Relaxed structures from a DFT study of Ca on Al's site next to Li on Al's site in AlN (P63mc)

They can include metastable forms and reference structures, such as a clean host or a free molecule. Learned potentials proposed many of the starting structures, and made any amorphous part.

A periodic cell (Al148CaLiN150, net moment 1 μB), relaxed in r2SCAN:
300
Lattice="15.5355 0 0 -7.7677 13.4541 0 0 0 14.9367" pbc="T T T"
Al 0.017 1.8 0.002
Al 3.117 1.797 0
Al 6.219 1.787 0.003
Al 9.298 1.796 0.014
Al 12.49 1.808 -0.001
Al -1.56 4.477 0.004
Al 1.556 4.487 0
Al 4.664 4.485 0.003
Al 7.773 4.479 0.002
Al 10.875 4.473 0.002
Al -3.118 7.168 0
Al 9.317 7.176 0
Al -6.2 12.567 0.001
Al -3.098 12.559 -0.001
Al 6.252 12.587 -0.001
N 3.945 10.398 1.634
N 3.254 11.625 1.638
N 12.624 1.879 1.835
N 6.341 12.646 1.841
N 0.082 1.835 1.896
N 3.132 1.806 1.898
N 6.195 1.79 1.901
N 9.196 1.846 1.854
N -1.543 4.504 1.9
N 1.574 4.508 1.899
N 4.666 4.506 1.903
N 7.76 4.499 1.9
N 10.874 4.48 1.901
N -0.032 7.139 1.898
N -3.123 7.174 1.903
N 3.117 7.224 1.893
N 6.205 7.195 1.899
N 9.311 7.186 1.907
N 1.367 9.739 1.882
N -4.663 9.876 1.894
N -1.603 9.86 1.899
N 7.783 9.895 1.895
N 0.063 12.538 1.895
N -6.165 12.566 1.901
N -3.082 12.56 1.9
Ca 10.962 0.528 2.36
Al 1.586 0.91 2.489
Al 4.664 0.899 2.495
Al 7.76 0.912 2.492
Al 14.064 0.926 2.476
Al 0.011 3.607 2.486
Al 3.115 3.595 2.489
Al 6.217 3.584 2.488
Al 9.32 3.563 2.489
Al 12.447 3.575 2.488
Al -1.577 6.261 2.497
Al 1.543 6.287 2.485
Al 4.645 6.29 2.499
Al 7.784 6.253 2.495
Al 10.869 6.263 2.493
Al -0.119 8.897 2.512
Al -3.135 8.963 2.494
Al 2.937 8.985 2.51
Al 9.357 8.979 2.492
Al 1.47 11.459 2.519
Al -4.637 11.668 2.492
Al -1.544 11.654 2.486
Al 7.783 11.726 2.487
Al 6.485 8.848 2.597
Li 4.989 11.668 2.693
N 1.569 0.904 4.392
N 4.665 0.897 4.394
N 7.765 0.891 4.395
N 14.002 0.91 4.397
N 0.006 3.601 4.39
N 3.112 3.595 4.389
N 6.214 3.59 4.39
N 9.316 3.587 4.396
N 12.427 3.587 4.396
N -1.566 6.277 4.397
N 1.553 6.29 4.385
N 4.656 6.287 4.392
N 7.756 6.289 4.39
N 10.863 6.278 4.393
N -3.122 8.967 4.393
N -0.025 8.956 4.408
N 3.097 8.978 4.383
N 6.202 8.982 4.391
N 9.308 8.976 4.389
N 1.563 11.643 4.385
N -4.65 11.66 4.392
N -1.544 11.656 4.386
N 7.777 11.674 4.395
N 10.877 0.867 4.594
N 4.665 11.672 4.557
Al 0.009 1.802 4.978
Al 3.115 1.799 4.982
Al 6.22 1.793 4.983
Al 9.334 1.785 4.996
Al 12.429 1.784 4.997
Al -1.559 4.477 4.98
Al 1.556 4.489 4.976
Al 4.662 4.484 4.981
Al 7.771 4.479 4.983
Al 10.873 4.473 4.98
Al -3.118 7.17 4.984
Al -0.013 7.162 4.991
Al 3.101 7.178 4.985
Al 6.203 7.161 5.006
Al 9.318 7.177 4.985
Al -4.665 9.872 4.987
Al -1.571 9.866 4.99
Al 1.534 9.855 5.007
Al 4.639 9.905 5.006
Al 7.779 9.904 5.003
Al -6.204 12.569 4.979
Al -3.099 12.56 4.98
Al 0.007 12.561 4.983
Al 6.208 12.575 5.003
Al 3.127 12.538 5.075
N 0.016 1.804 6.88
N 3.115 1.8 6.88
N 6.213 1.796 6.883
N 9.298 1.808 6.908
N 12.449 1.806 6.909
N -1.552 4.487 6.882
N 1.559 4.49 6.876
N 4.663 4.49 6.88
N 7.764 4.493 6.883
N 10.872 4.485 6.885
N -3.114 7.176 6.882
N -0.005 7.169 6.885
N 3.104 7.174 6.88
N 6.214 7.177 6.887
N 9.316 7.179 6.882
N 4.66 9.838 6.907
N -4.667 9.866 6.882
N -1.564 9.865 6.885
N 1.544 9.857 6.893
N 7.764 9.867 6.886
N -6.202 12.561 6.878
N -3.103 12.558 6.878
N 0 12.553 6.884
N 6.237 12.571 6.918
N 3.086 12.532 6.963
Al 10.873 0.904 7.439
Al 1.561 0.902 7.465
Al 4.663 0.899 7.469
Al 7.766 0.899 7.478
Al 13.995 0.913 7.477
Al 0.003 3.593 7.465
Al 3.109 3.591 7.469
Al 6.215 3.589 7.471
Al 9.317 3.59 7.478
Al 12.43 3.589 7.475
Al -1.561 6.274 7.47
Al 1.55 6.275 7.471
Al 4.657 6.278 7.476
Al 7.768 6.278 7.478
Al 10.87 6.275 7.47
Al -3.116 8.966 7.473
Al -0.015 8.96 7.472
Al 3.102 8.962 7.482
Al 6.215 8.966 7.486
Al 9.319 8.969 7.478
Al -4.656 11.663 7.47
Al -1.556 11.66 7.47
Al 1.54 11.652 7.501
Al 4.671 11.656 7.457
Al 7.781 11.669 7.474
N 1.561 0.899 9.364
N 4.663 0.896 9.369
N 7.765 0.894 9.379
N 10.874 0.902 9.361
N 13.991 0.912 9.372
N 0.004 3.595 9.364
N 3.11 3.591 9.369
N 6.214 3.589 9.371
N 9.317 3.59 9.38
N 12.426 3.593 9.376
N -1.561 6.277 9.367
N 1.551 6.277 9.368
N 4.662 6.279 9.374
N 7.764 6.279 9.377
N 10.868 6.28 9.369
N -3.115 8.966 9.37
N -0.014 8.961 9.367
N 3.099 8.961 9.375
N 6.22 8.964 9.378
N 9.319 8.968 9.375
N 1.539 11.65 9.392
N -4.655 11.659 9.368
N -1.558 11.657 9.367
N 4.669 11.655 9.376
N 7.788 11.653 9.366
Al 4.66 9.859 9.941
Al 3.105 12.564 9.931
Al 6.234 12.566 9.92
Al 0.01 1.802 9.952
Al 3.111 1.796 9.957
Al 6.214 1.795 9.959
Al 9.327 1.79 9.958
Al 12.425 1.793 9.951
Al -1.553 4.482 9.955
Al 1.554 4.484 9.959
Al 4.662 4.483 9.961
Al 7.766 4.484 9.964
Al 10.873 4.486 9.958
Al -3.113 7.172 9.958
Al -0.008 7.167 9.954
Al 3.103 7.167 9.957
Al 6.214 7.174 9.969
Al 9.32 7.174 9.964
Al -4.664 9.868 9.96
Al -1.564 9.864 9.955
Al 1.539 9.854 9.95
Al 7.77 9.867 9.964
Al -6.204 12.561 9.955
Al -3.106 12.558 9.959
Al -0.012 12.556 9.959
N 0.017 1.805 11.844
N 1.534 9.847 11.841
N 4.655 9.853 11.841
N 6.251 12.571 11.802
N 3.115 1.798 11.855
N 6.216 1.796 11.856
N 9.329 1.786 11.87
N 12.422 1.787 11.86
N -1.552 4.48 11.851
N 1.557 4.485 11.858
N 4.664 4.486 11.862
N 7.765 4.486 11.863
N 10.872 4.487 11.853
N -3.114 7.172 11.857
N -0.008 7.163 11.851
N 3.103 7.164 11.854
N 6.212 7.179 11.875
N 9.317 7.176 11.864
N -4.668 9.867 11.86
N -1.567 9.864 11.853
N 7.761 9.865 11.867
N -6.2 12.563 11.851
N -3.104 12.557 11.858
N -0.012 12.553 11.852
N 3.101 12.555 11.851
Al 4.703 11.675 12.334
Al 1.561 0.902 12.444
Al 4.664 0.898 12.446
Al 7.766 0.893 12.441
Al 14 0.902 12.42
Al 0.001 3.589 12.448
Al 3.109 3.588 12.448
Al 9.324 3.587 12.443
Al 12.427 3.587 12.437
Al -1.563 6.269 12.444
Al 1.546 6.274 12.446
Al 4.656 6.275 12.448
Al -3.117 8.963 12.444
Al -0.022 8.954 12.433
Al 3.089 8.96 12.409
Al 6.207 8.974 12.445
Al 9.318 8.969 12.45
Al 1.537 11.642 12.397
Al -4.657 11.663 12.447
Al -1.558 11.655 12.448
Al 7.78 11.672 12.434
Al 10.88 0.891 12.466
Al 6.216 3.585 12.452
Al 7.767 6.276 12.453
Al 10.87 6.273 12.45
N 4.75 11.685 14.191
N 1.571 0.902 14.341
N 4.667 0.896 14.344
N 7.762 0.88 14.33
N 14.018 0.91 14.296
N 0.004 3.597 14.345
N 3.112 3.593 14.348
N 9.323 3.587 14.333
N 12.423 3.594 14.323
N -1.57 6.27 14.34
N 1.549 6.285 14.35
N -0.04 8.944 14.325
N -3.125 8.961 14.343
N 3.079 8.968 14.308
N 1.539 11.617 14.301
N -4.649 11.661 14.346
N 7.796 11.664 14.326
N 10.888 0.836 14.43
N 6.216 3.586 14.352
N 4.656 6.285 14.353
N 7.757 6.286 14.356
N 10.862 6.275 14.351
N 6.178 8.995 14.385
N 9.307 8.971 14.352
N -1.548 11.651 14.352
Al 3.165 12.428 14.728
Al 4.61 9.949 14.788
Al -0.023 7.158 14.933
Al 3.101 7.185 14.921
Al 6.203 7.185 14.923
Al 1.5 9.825 14.917
Al -4.667 9.871 14.928
Al -1.575 9.855 14.932
Al 7.764 9.892 14.919
Al 0.014 12.549 14.919

A periodic cell (Al148CaLiN150, charge -2, net moment 1 μB), relaxed in r2SCAN:
300
Lattice="15.5355 0 0 -7.7677 13.4541 0 0 0 14.9367" pbc="T T T"
Al 0.003 1.793 0.006
Al 3.114 1.79 0.013
Al 12.428 1.795 0.003
Al -1.554 4.489 0.006
Al 1.555 4.487 0.005
Al 4.66 4.484 0
Al 7.767 4.483 0.002
Al 10.874 4.488 0.001
Al -3.108 7.184 0.009
Al -0.001 7.185 0.013
Al 3.106 7.177 0
Al 6.213 7.176 0.002
Al 9.322 7.177 0.003
Al -4.657 9.869 0.006
Al -1.555 9.863 0.037
Al 4.658 9.868 0.002
Al 7.768 9.868 0.003
Al -6.209 12.554 0.009
Al -3.111 12.559 0.037
Al 6.215 12.556 0.001
Al 0.004 12.56 0.094
N 0 1.797 1.903
N 3.094 1.821 1.908
N 6.193 1.821 1.869
N 9.362 1.843 1.866
N 12.438 1.8 1.9
N -1.552 4.485 1.903
N 1.553 4.486 1.902
N 4.656 4.495 1.896
N 7.767 4.491 1.902
N 10.88 4.492 1.895
N -3.126 7.148 1.9
N 0.016 7.152 1.908
N 3.113 7.168 1.896
N 6.213 7.176 1.901
N 9.315 7.174 1.902
N -1.559 9.715 1.862
N 1.566 9.836 1.869
N -4.673 9.86 1.903
N 4.664 9.864 1.902
N 7.762 9.863 1.902
N -6.248 12.557 1.9
N -3.242 12.63 1.862
N 3.169 12.57 1.866
N 6.222 12.56 1.895
N 0.132 12.634 1.955
Li -1.591 11.639 2.358
Al 1.56 0.893 2.485
Al 4.661 0.879 2.477
Al 10.871 0.896 2.475
Al 13.983 0.896 2.488
Al 7.785 0.958 2.453
Al 0.001 3.59 2.488
Al 3.107 3.595 2.491
Al 6.208 3.59 2.49
Al 9.329 3.6 2.494
Al 12.427 3.591 2.488
Al -1.554 6.287 2.485
Al 1.559 6.276 2.491
Al 4.66 6.279 2.491
Al 7.765 6.279 2.493
Al 10.87 6.276 2.491
Al -3.096 8.967 2.477
Al -0.016 8.98 2.476
Al 3.105 8.964 2.49
Al 6.212 8.968 2.493
Al 9.321 8.97 2.492
Al 1.614 11.646 2.453
Al -4.658 11.673 2.477
Al 4.675 11.662 2.494
Al 7.762 11.659 2.491
N 7.765 1.195 4.295
N 1.81 11.51 4.295
N 1.548 0.902 4.394
N 4.657 0.908 4.401
N 10.875 0.898 4.385
N 13.985 0.901 4.392
N 0 3.589 4.391
N 3.1 3.597 4.396
N 6.183 3.647 4.39
N 9.348 3.642 4.392
N 12.432 3.59 4.392
N -1.553 6.273 4.394
N 1.557 6.27 4.396
N 4.661 6.28 4.392
N 7.764 6.286 4.392
N 10.865 6.272 4.393
N -3.16 8.902 4.388
N 3.142 8.914 4.39
N 0.007 8.962 4.401
N 6.218 8.964 4.392
N 9.307 8.962 4.394
N -1.942 11.437 4.372
N -4.747 11.65 4.388
N 4.72 11.658 4.393
N 7.756 11.656 4.393
Ca -0.096 12.503 4.724
Al -0.002 1.798 4.978
Al 3.105 1.803 4.976
Al 9.323 1.84 4.965
Al 12.423 1.792 4.973
Al 6.208 1.854 4.967
Al -1.551 4.483 4.978
Al 1.549 4.483 4.982
Al 4.647 4.502 4.986
Al 7.766 4.488 4.971
Al 10.884 4.495 4.986
Al -3.122 7.143 4.981
Al 0.006 7.171 4.976
Al 3.114 7.157 4.986
Al 6.212 7.175 4.979
Al 9.317 7.174 4.978
Al -1.607 9.749 4.988
Al 1.602 9.833 4.967
Al -4.671 9.862 4.971
Al 4.662 9.865 4.971
Al 7.763 9.865 4.978
Al 3.148 12.537 4.965
Al -6.251 12.562 4.981
Al -3.236 12.571 4.988
Al 6.226 12.562 4.986
N -0.004 1.796 6.881
N 3.099 1.799 6.882
N 6.206 1.806 6.881
N 9.322 1.8 6.878
N 12.427 1.794 6.879
N -1.554 4.482 6.881
N 1.549 4.483 6.884
N 4.653 4.49 6.888
N 7.766 4.487 6.879
N 10.878 4.485 6.888
N -3.112 7.164 6.886
N 0 7.168 6.882
N 3.107 7.168 6.888
N 6.212 7.175 6.882
N 9.319 7.174 6.882
N -1.56 9.84 6.892
N -4.666 9.864 6.881
N 1.559 9.855 6.881
N 4.661 9.865 6.879
N 7.764 9.867 6.882
N -6.228 12.561 6.886
N -3.134 12.566 6.892
N 3.112 12.556 6.878
N 6.215 12.561 6.888
N -0.019 12.547 7.039
Al 1.55 0.899 7.469
Al 4.661 0.903 7.468
Al 7.762 0.886 7.469
Al 10.866 0.893 7.46
Al 13.978 0.899 7.469
Al -0.003 3.587 7.471
Al 3.104 3.588 7.471
Al 6.212 3.589 7.468
Al 9.319 3.584 7.466
Al 12.427 3.585 7.469
Al -1.554 6.276 7.469
Al 1.551 6.277 7.471
Al 4.659 6.279 7.475
Al 7.765 6.277 7.467
Al 10.871 6.275 7.474
Al -3.115 8.961 7.474
Al 0.004 8.969 7.468
Al 3.106 8.968 7.468
Al 6.211 8.97 7.467
Al 9.318 8.969 7.466
Al -4.673 11.659 7.474
Al -1.567 11.653 7.483
Al 1.54 11.662 7.469
Al 4.656 11.661 7.466
Al 7.762 11.66 7.474
N 1.549 0.898 9.369
N 4.657 0.899 9.372
N 7.764 0.918 9.382
N 10.873 0.897 9.367
N 13.981 0.899 9.369
N -0.002 3.588 9.371
N 3.103 3.589 9.371
N 6.21 3.594 9.37
N 9.321 3.592 9.369
N 12.429 3.588 9.369
N -1.555 6.276 9.369
N 1.552 6.276 9.371
N 4.66 6.279 9.373
N 7.766 6.28 9.368
N 10.871 6.278 9.372
N -3.115 8.962 9.372
N -0.001 8.967 9.372
N 3.109 8.964 9.37
N 6.213 8.968 9.368
N 9.316 8.968 9.367
N -1.583 11.644 9.386
N 1.57 11.648 9.382
N -4.672 11.659 9.372
N 4.663 11.659 9.369
N 7.764 11.659 9.372
Al -0.007 12.554 9.915
Al -0.002 1.794 9.961
Al 3.106 1.793 9.958
Al 6.214 1.796 9.961
Al 9.317 1.795 9.959
Al 12.424 1.793 9.956
Al -1.555 4.485 9.961
Al 1.552 4.485 9.962
Al 4.658 4.485 9.959
Al 7.766 4.485 9.956
Al 10.873 4.484 9.957
Al -3.109 7.173 9.961
Al -0.002 7.176 9.958
Al 3.105 7.175 9.959
Al 6.213 7.176 9.959
Al 9.319 7.176 9.959
Al -4.665 9.865 9.959
Al -1.56 9.864 9.966
Al 1.555 9.866 9.961
Al 4.659 9.866 9.956
Al 7.766 9.865 9.959
Al -6.218 12.558 9.961
Al -3.114 12.554 9.966
Al 3.105 12.554 9.959
Al 6.212 12.558 9.957
N -0.004 12.556 11.835
N 0 1.795 11.86
N 3.102 1.796 11.853
N 6.211 1.797 11.857
N 9.322 1.796 11.857
N 12.431 1.796 11.853
N -1.554 4.485 11.86
N 1.552 4.485 11.859
N 4.657 4.486 11.856
N 7.766 4.488 11.852
N 10.876 4.486 11.855
N -3.108 7.173 11.856
N -0.002 7.172 11.853
N 3.105 7.174 11.856
N 6.213 7.176 11.858
N 9.319 7.176 11.857
N -4.666 9.865 11.851
N -1.557 9.865 11.86
N 1.554 9.864 11.857
N 4.662 9.865 11.852
N 7.766 9.866 11.857
N -6.217 12.559 11.856
N -3.111 12.557 11.86
N 3.109 12.558 11.857
N 6.215 12.559 11.855
Al 4.659 0.895 12.448
Al 7.765 0.886 12.448
Al 10.874 0.898 12.443
Al 13.981 0.897 12.449
Al 6.213 3.587 12.446
Al 9.319 3.589 12.444
Al 12.427 3.588 12.449
Al 4.659 6.278 12.448
Al 7.767 6.278 12.45
Al 10.875 6.28 12.449
Al -0.004 8.97 12.448
Al 3.105 8.971 12.446
Al 6.213 8.97 12.45
Al 1.541 11.665 12.448
Al 4.66 11.66 12.444
Al 7.768 11.661 12.449
Al 1.555 0.896 12.453
Al -0.001 3.588 12.452
Al 3.106 3.585 12.451
Al -1.554 6.282 12.453
Al 1.55 6.28 12.451
Al -3.109 8.972 12.452
Al 9.322 8.971 12.452
Al -4.66 11.659 12.452
Al -1.548 11.665 12.469
N 1.554 0.898 14.35
N 4.656 0.905 14.328
N 7.768 0.899 14.344
N 10.882 0.902 14.332
N 13.984 0.898 14.346
N -0.001 3.589 14.35
N 3.105 3.589 14.346
N 6.214 3.598 14.338
N 9.321 3.599 14.335
N 12.43 3.59 14.346
N -1.554 6.28 14.35
N 1.553 6.278 14.346
N 4.661 6.28 14.344
N 7.766 6.28 14.347
N 10.873 6.28 14.343
N -3.119 8.966 14.334
N 0.004 8.963 14.328
N 3.115 8.966 14.338
N 6.214 8.969 14.347
N 9.317 8.968 14.348
N -4.67 11.653 14.334
N 1.555 11.661 14.344
N 4.669 11.656 14.335
N 7.767 11.659 14.343
N -1.546 11.666 14.365
Al 6.207 1.793 14.925
Al 9.325 1.798 14.925
Al 1.548 9.863 14.925
Al 3.112 12.56 14.925

A periodic cell (Al148CaLiN150, charge -3), relaxed in r2SCAN:
300
Lattice="15.5355 0 0 -7.7677 13.4541 0 0 0 14.9367" pbc="T T T"
Al -0.014 1.79 0.005
Al 3.106 1.797 0.005
Al 6.226 1.79 0.005
Al 9.313 1.871 0.004
Al 12.434 1.871 0.004
Al -1.548 4.503 0.01
Al 1.552 4.483 0.006
Al 4.659 4.483 0.006
Al 7.759 4.503 0.01
Al -3.107 7.177 0.001
Al -0.005 7.168 0.007
Al 3.106 7.184 0.006
Al 6.217 7.168 0.007
Al 9.319 7.177 0.001
Al -4.662 9.87 0.001
Al -6.203 12.564 0.004
Al -3.121 12.564 0.004
Ca 3.106 12.675 0.225
N 9.208 1.858 1.84
N 12.539 1.858 1.84
N 0.024 1.788 1.902
N 3.106 1.794 1.903
N 6.188 1.788 1.902
N -1.541 4.511 1.905
N 1.555 4.484 1.904
N 4.656 4.484 1.904
N 7.752 4.511 1.905
N 10.874 4.493 1.891
N -3.109 7.18 1.902
N -0.004 7.168 1.906
N 3.106 7.175 1.907
N 6.215 7.168 1.906
N 9.321 7.18 1.902
N 1.53 9.835 1.902
N 4.682 9.835 1.902
N -4.662 9.868 1.903
N -1.561 9.864 1.903
N 7.773 9.864 1.903
N -0.014 12.547 1.898
N 6.226 12.547 1.898
N -6.206 12.557 1.905
N -3.118 12.557 1.905
Al 1.553 0.897 2.492
Al 4.658 0.897 2.492
Al 7.798 0.905 2.474
Al 13.949 0.905 2.474
Al -0.01 3.58 2.483
Al 3.106 3.586 2.49
Al 6.222 3.58 2.483
Al 9.318 3.557 2.473
Al 12.429 3.557 2.473
Al -1.557 6.279 2.495
Al 1.552 6.279 2.491
Al 4.66 6.279 2.491
Al 7.768 6.279 2.495
Al 10.874 6.268 2.485
Al -3.11 8.969 2.49
Al -0.008 8.959 2.495
Al 3.106 8.988 2.49
Al 6.219 8.959 2.494
Al 9.321 8.969 2.49
Al -4.662 11.66 2.495
Al -1.556 11.665 2.492
Al 7.768 11.665 2.492
N 3.106 12.434 2.46
Li 10.873 0.972 2.594
Al 1.51 11.62 2.582
Al 4.701 11.62 2.582
N 1.56 0.896 4.394
N 4.651 0.896 4.394
N 7.752 0.891 4.392
N 13.995 0.892 4.392
N 0.003 3.589 4.389
N 3.106 3.587 4.392
N 6.208 3.589 4.389
N 9.311 3.602 4.387
N 12.436 3.602 4.387
N -1.557 6.281 4.395
N 1.552 6.276 4.393
N 4.659 6.276 4.393
N 7.768 6.281 4.395
N 10.874 6.28 4.389
N -0.016 8.948 4.397
N 6.227 8.948 4.397
N -3.112 8.967 4.392
N 3.106 8.968 4.4
N 9.324 8.967 4.392
N -4.662 11.656 4.395
N -1.58 11.657 4.395
N 7.791 11.657 4.395
N 1.448 11.599 4.469
N 4.764 11.599 4.469
N 10.874 0.947 4.609
Al 3.106 12.566 4.63
Al -0.005 1.791 4.97
Al 3.106 1.794 4.981
Al 6.217 1.79 4.97
Al 9.327 1.791 4.975
Al 12.42 1.791 4.975
Al -1.559 4.481 4.97
Al 1.551 4.482 4.977
Al 4.661 4.482 4.977
Al 7.77 4.481 4.97
Al 10.873 4.471 4.962
Al -3.111 7.172 4.977
Al -0.006 7.168 4.983
Al 3.106 7.177 4.978
Al 6.218 7.168 4.983
Al 9.322 7.172 4.977
Al 1.538 9.847 5.01
Al 4.674 9.847 5.01
Al -4.662 9.865 4.98
Al -1.556 9.866 4.979
Al 7.767 9.866 4.979
Al -6.21 12.558 4.981
Al -3.114 12.558 4.981
Al -0.025 12.562 5.004
Al 6.237 12.562 5.004
N 3.106 12.518 6.83
N 0.014 1.799 6.874
N 3.106 1.797 6.881
N 6.197 1.799 6.874
N 9.279 1.816 6.895
N 12.468 1.816 6.895
N -1.547 4.493 6.874
N 1.555 4.485 6.879
N 4.656 4.485 6.879
N 7.758 4.493 6.874
N 10.873 4.489 6.87
N -3.109 7.177 6.879
N -0.002 7.171 6.883
N 3.106 7.167 6.879
N 6.214 7.17 6.883
N 9.321 7.177 6.879
N 1.546 9.838 6.902
N 4.666 9.838 6.902
N -4.662 9.866 6.882
N -1.559 9.863 6.881
N 7.771 9.863 6.881
N -6.209 12.557 6.883
N -3.115 12.557 6.883
N -0.023 12.562 6.899
N 6.235 12.562 6.899
Al 10.874 0.867 7.322
Al 1.575 11.669 7.424
Al 4.637 11.669 7.424
Al 1.553 0.898 7.467
Al 4.658 0.898 7.467
Al 7.758 0.903 7.464
Al 13.989 0.903 7.464
Al -0.002 3.587 7.461
Al 3.106 3.589 7.468
Al 6.213 3.587 7.461
Al 9.317 3.589 7.457
Al 12.43 3.589 7.457
Al -1.555 6.277 7.466
Al 1.552 6.278 7.469
Al 4.659 6.278 7.469
Al 7.767 6.277 7.466
Al 10.873 6.274 7.462
Al -3.109 8.968 7.47
Al -0.005 8.965 7.475
Al 3.106 8.963 7.475
Al 6.217 8.965 7.475
Al 9.32 8.968 7.47
Al -4.662 11.66 7.472
Al -1.558 11.66 7.473
Al 7.769 11.66 7.473
N 10.873 0.898 9.304
N 1.549 11.659 9.35
N 4.663 11.659 9.35
N 1.556 0.899 9.367
N 4.655 0.898 9.367
N 7.75 0.9 9.356
N 13.997 0.9 9.356
N 0.002 3.591 9.362
N 3.106 3.59 9.369
N 6.209 3.591 9.362
N 9.318 3.606 9.353
N 12.429 3.606 9.353
N -1.555 6.283 9.365
N 1.553 6.278 9.369
N 4.659 6.278 9.369
N 7.766 6.283 9.365
N 10.873 6.286 9.362
N -3.11 8.97 9.37
N -0.009 8.966 9.37
N 3.106 8.961 9.367
N 6.221 8.966 9.37
N 9.322 8.97 9.37
N -4.662 11.66 9.37
N -1.566 11.655 9.367
N 7.777 11.655 9.367
Al 9.326 1.792 9.905
Al 12.421 1.792 9.905
Al 10.873 4.486 9.947
Al 1.553 9.874 9.944
Al 4.658 9.874 9.944
Al 0.002 12.559 9.937
Al 3.106 12.571 9.935
Al 6.21 12.559 9.937
Al -0.003 1.795 9.956
Al 3.106 1.795 9.96
Al 6.214 1.795 9.956
Al -1.556 4.485 9.952
Al 1.551 4.486 9.96
Al 4.661 4.486 9.96
Al 7.767 4.485 9.952
Al -3.109 7.176 9.958
Al -0.002 7.177 9.96
Al 3.106 7.179 9.964
Al 6.213 7.177 9.96
Al 9.32 7.176 9.958
Al -4.662 9.868 9.961
Al -1.555 9.868 9.963
Al 7.766 9.868 9.963
Al -6.216 12.559 9.959
Al -3.108 12.559 9.959
N 9.299 1.814 11.794
N 12.448 1.814 11.794
N -1.545 4.495 11.844
N 7.757 4.494 11.844
N 10.874 4.494 11.84
N 1.553 9.856 11.833
N 4.659 9.856 11.833
N -0.016 12.564 11.824
N 6.228 12.565 11.824
N 0.007 1.802 11.851
N 3.106 1.798 11.857
N 6.204 1.802 11.851
N 1.554 4.487 11.858
N 4.657 4.487 11.858
N -3.108 7.179 11.856
N 0 7.175 11.855
N 3.106 7.174 11.861
N 6.211 7.175 11.855
N 9.319 7.179 11.856
N -4.662 9.869 11.859
N -1.556 9.868 11.86
N 7.768 9.868 11.86
N -6.211 12.562 11.854
N -3.113 12.562 11.854
N 3.106 12.572 11.859
Al 1.549 0.901 12.45
Al 4.662 0.901 12.45
Al 7.776 0.9 12.428
Al 13.97 0.9 12.428
Al 10.873 0.952 12.422
Al -0.005 3.589 12.45
Al 6.216 3.589 12.45
Al 9.318 3.589 12.434
Al 12.429 3.589 12.435
Al -1.553 6.279 12.449
Al 7.764 6.279 12.449
Al 10.874 6.277 12.449
Al 3.106 8.981 12.446
Al -1.551 11.668 12.449
Al 7.762 11.669 12.449
Al 3.106 3.59 12.45
Al 1.552 6.282 12.452
Al 4.659 6.282 12.452
Al -3.107 8.972 12.453
Al 0.004 8.974 12.451
Al 6.207 8.974 12.451
Al 9.318 8.972 12.453
Al -4.662 11.665 12.45
Al 1.538 11.661 12.451
Al 4.674 11.661 12.451
N 10.873 1.218 14.224
N 1.557 0.903 14.347
N 4.654 0.903 14.347
N 7.759 0.897 14.319
N 13.987 0.897 14.319
N 0.004 3.592 14.349
N 3.106 3.59 14.349
N 6.208 3.592 14.349
N 9.29 3.667 14.316
N 12.457 3.667 14.316
N -1.551 6.29 14.344
N 7.763 6.29 14.344
N 10.874 6.297 14.344
N -0.026 8.933 14.345
N 6.238 8.933 14.345
N -3.113 8.971 14.349
N 3.106 8.969 14.348
N 9.325 8.971 14.349
N 1.362 11.556 14.28
N 4.849 11.556 14.28
N -4.662 11.662 14.347
N -1.606 11.659 14.343
N 7.817 11.659 14.343
N 1.554 6.276 14.352
N 4.657 6.276 14.352
Al 10.873 4.489 14.925
Al -1.555 9.869 14.934
Al 1.52 9.858 14.932
Al 4.692 9.858 14.932
Al 7.766 9.869 14.934
Al -0.035 12.546 14.925
Al 6.246 12.546 14.925
